DFT results

Calculations on a B_{i} center in B1 magnesium monoxide (defects of charge +3 at 1 × 10²⁰ cm⁻³, no scattering by free electrons or holes) with HSE06 (partly with r²SCAN force constants) + T-matrix and Boltzmann transport (remark: the same calculation in r2SCAN missed its lab check on dopants that give free carriers; the defect's scattering is probably a little low) yield a κ_L reduction at 300 K of 34 % and an added lattice thermal resistivity Δ(1/κ_L) at 300 K of 9.4 m K/kW.
Calculations on monoclinic Hf0.25Zr0.75O2, space group P21/c, doped with gadolinium (12.5% of cation sites) and containing 3.12% compensating oxygen vacancies (zero pressure, one Zr21Hf7Gd4O62 SQS) with r2SCAN (remark: not checked against measurements) yield a mean high-frequency relative permittivity of 4.65.
Calculations on one H2 molecule on free-standing graphene with a single C vacancy with HSE06-D3(BJ) on r²SCAN+rVV10 geometries (remark: r2SCAN+rVV10 missed its lab check on the few such cases measured; the molecule can also react with the sheet) yield a physisorption energy (negative if bound) of -0.061 eV.
Calculations on an N atom (bonded to 3 Si at 1.69 to 1.72 Å; 4.9 Å from the defect's centre; 1.9 Å into the amorphous Si4O5N2 from the interface) at interstitial H (charge -1; 1.4 Å into the Si from the interface) in a stack of Si(001) with an overlayer of Si4O5N2 with PBEsol ΔSCF on HSE06 geometries (remark: atoms' shifts narrowly missed their lab check; one small model of the interface) yield a XPS binding-energy shift of N 1s from the same atom's defect-free value of -0.31 eV, an initial-state contribution to the N 1s core-level shift relative to the same atom without the defect of -0.30 eV and a screening part of the defect-induced N 1s core-level shift (same atom, with vs. without the defect) of -0.01 eV.
Calculations on pentakis(dimethylamido)tantalum adsorbed on a full inhibitor layer of acetic acid (bound by AcOH + OH* → C2H3O2* + H2O; 3.4 per nm²), less one molecule per cell, on a-SiO2 (4.1 OH/nm²) (1.45 nm² slab cell, gas phase at 10 Pa) with transition-state theory on optB88-vdW//r²SCAN+rVV10 (remark: not checked against measurements; one patch of a glass that a learned potential made; the slab has a lower form; with estimated vibrations) yield a base-10 logarithm of the equilibrium fractional coverage of the intact adsorbate at 250 °C, without reactions of -5.8.
Calculations on the bond scission of adsorbed Al(C2H5)3 that gives Al(C2H5)2* and C2H5* on the Al-terminated (110) surface of Al3Ta with r²SCAN+rVV10//rev-vdW-DF2 (remark: this method puts whole depositions too far uphill) yield a reaction energy with each species adsorbed separately of 0.28 eV.
With harmonic transition-state theory on r²SCAN+rVV10//rev-vdW-DF2, we obtain for the reaction MoCp(CO)2(NO)* + H* → Mo(CO)2(NO)* + CpH* on Mo(110) precovered with 11.4 H per nm² (supercell area of 1.75 nm²) (remark: the same calculation in rev-vdW-DF2 missed its lab check on clean surfaces' barriers; an adsorbed state may be short-lived; only an estimate, as no saddle converged; may be too fast, as any rise to the separated fragments isn't counted) a log10 of the forward rate constant in site⁻¹ s⁻¹ at 200 °C and unit coverages of -45.3, a log10 of the forward rate constant in site⁻¹ s⁻¹ at 300 °C and unit coverages of -34.7 and a log10 of the forward rate constant in site⁻¹ s⁻¹ at 400 °C and unit coverages of -27.2.
With ωB97M-V with measured sublimation enthalpies, we obtain for the reaction Ru(C6H6)(tmm)(g) + 11 O3(g) → Ru(s) + C6H6(g) + 4 CO2(g) + 11 O2(g) + 3 H2O(g) (tmm: trimethylenemethane) (remark: this method missed its lab check) a ΔH_rxn(298 K) of -46.84 eV.